Calculated properties

With r2SCAN meta-GGA, we obtain for the (110) surface of ScWTc2 in Fm-3m an E<sub>surf</sub> of 2.6 J m-2.
With r2SCAN meta-GGA, we obtain for rock salt ScBi in Fm-3m, No. 225 a ΔE<sub>f</sub> of -0.8 eV/atom.
Calculations on monoclinic O8 Sr1 V4 in P2<sub>1</sub>/c, No. 14 with r²SCAN+U yield a total magnetic moment per atom of 0.5 Bohr magnetons per atom.
With r2SCAN meta-GGA, we obtain for a (0001)-oriented rhombohedral Co4 Fe5 Ge1 surface in R-3m, No. 166 an electron work function of 4.7 eV.
Calculations on half-Heusler ScPdSb in F-43m, No. 216 with the relaxation of a second structure type (r²SCAN) yield a DFT bandgap change ΔE<sub>g</sub> on going to the PbFCl-type phase of -0.33 eV and a change in volume ΔV/V<sub>0</sub> upon adopting the PbFCl prototype structure of -4.8 %.
Calculations on Y4Mg3Tl in R-3m with r2SCAN meta-GGA yield a G of 30 GPa and a Young's modulus of 74 GPa.
With r2SCAN meta-GGA, we obtain for a (20-1)-oriented monoclinic Au1 Bi2 Na2 surface in C2/m, No. 12 an E<sub>surf</sub> of 0.3 J m-2.
With r2SCAN meta-GGA, we obtain for tetragonal Ge3 Ir1 La1 in I4mm, No. 107 a total magnetic moment per atom of 0.0 Bohr magnetons per atom.
With r2SCAN meta-GGA, we obtain for a (10-11)-oriented trigonal Al1 Gd1 Ge2 Zn1 surface in P3m1, No. 156 an E<sub>surf</sub> of 0.7 J m-2.
Calculations on RbIO4 in I41/a with HSE06 hybrid DFT yield a calculated direct gap E<sub>g</sub>^dir of 4.58 eV.
Calculations on HP-Bi<sub>2</sub>O<sub>3</sub> in P31c, No. 159 with AMSET (on r²SCAN's bands) yield an electron mobility μ<sub>n</sub> in the solar cell of 66.2 cm² V⁻¹ s⁻¹ and a hole mobility (μ<sub>h</sub>) of the cell's absorber of 7.2 cm² V⁻¹ s⁻¹.
Experiment gives Bi4Ti3O12 (phase not stated) a band gap of 3.2 eV. Calculations on tetragonal Bi<sub>4</sub>Ti<sub>3</sub>O<sub>12</sub> with HSE06 hybrid DFT yield a calculated band gap of 2.8 eV.